Simulation summary

Fr3CsBr4F4 (space group Amm2) / PET-MAD-S 1.6 (machine-learned potential) / volume 31.7 Å³ per atom
Sc3CoAl3Ga2 (space group P-62m) / GAM / energy of formation -0.47 eV per atom
Al3SbS4Se2 (space group Cm) / hybrid DFT (HSE06) / density 3.057 g/cm³ / mean distance to the nearest neighbour 2.314 Å / lattice constant a 12.06 Å / lattice constant b 6.885 Å / lattice constant c 7.911 Å / β of the conventional cell 126.0 °
SrP3 (space group C2/m) / r2SCAN+SOC (remark: doubtful: it includes the strain energy of another functional's geometry) / energy of formation -0.78 eV per atom